[r²SCAN+rVV10//rev-vdW-DF2] CCHCCHC(a) → CCHC(a) + CHC(a) on oxygen-precovered ruthenium (0001) at 9.8 O nm⁻², surface cell area 1.02 nm² (remark: not checked against measurements; the layer rearranges into a higher form than its reference, and a lower one may exist): reaction energy relative to isolated adsorbed species, without coadsorbate interactions = 0.55 eV
[optB88-vdW//rev-vdW-DF2] elementary step CCN* → CN* + C* on the Si-terminated (111) surface of C54-TiSi2 (remark: not checked against measurements; the surface itself rearranges): reaction energy relative to isolated adsorbed species, without coadsorbate interactions = 0.47 eV
[r²SCAN+rVV10//rev-vdW-DF2] dissociation of adsorbed HCOOH into adsorbed HCOO and H on Mo(110) (remark: not checked against measurements): reaction energy relative to isolated adsorbed species, without coadsorbate interactions = -1.24 eV
[rev-vdW-DF2//r²SCAN+rVV10] bare amorphous InGaZnO4 surface, etch step *Ga + *OH + HCl(g) → *Ga-Cl + H2O(g) (HCl turning OH into H2O, with its Cl going to Ga; once the site has reacted with 1 HCl), 1.16 nm² surface cell (remark: not checked against measurements; one patch of a glass that a learned potential made; other bonds change too): reaction energy ΔE = E(separated products) − E(separated reactants), best site found = -0.62 eV
[r²SCAN+rVV10//rev-vdW-DF2] the reaction CCHCHC* → CCHCC* + H* on Rh(211) (remark: not checked against measurements; the slab's lower magnetic state isn't used): reaction energy relative to isolated adsorbed species, without coadsorbate interactions = 0.58 eV
[RPBE//rev-vdW-DF2] reaction IrO(cod)* → Ir(cod)* + O* on Ir(111), cod: 1,5-cyclooctadiene (remark: this method puts whole depositions too far uphill): reaction energy relative to isolated adsorbed species, without coadsorbate interactions = -0.35 eV
[r²SCAN+rVV10] amorphous SiO2 with 4.1 OH per nm², carrying the product of O-H* + Ru(C6H6)(chd) → O-Ru(C6H6)(chd·H)*, reaction Ru(C6H6)(chd·H)* + H2 → RuH(C6H6)(chd·H)* + H* (with that H on an atom that held the fragment, and then RuC12H16 leaves to the gas), 1.45 nm² cell (remark: not checked against measurements; one patch of a glass that a learned potential made; the precursor's own reaction is doubtful; the reference surface relaxed to a lower form; the slab has a lower form): energy of the adsorbed products relative to the separated reactants = -0.10 eV, energy of the separated products relative to the separated reactants = 1.13 eV, gaseous product desorption energy = 1.23 eV
[optB88-vdW//r²SCAN+rVV10] bare W(110), reaction Hf(NMe2)4 → Hf(NMe2)3* + NMe2* (Hf(NMe2)4 = tetrakis(dimethylamido)hafnium) at a full inhibitor layer of butanal (bound by butanal → C4H7O* + ½ H2; 4.0 per nm²), 1.48 nm² cell (remark: not checked against measurements; the inhibitors move aside, over an unknown barrier): energy of the adsorbed products relative to the separated reactants = 0.23 eV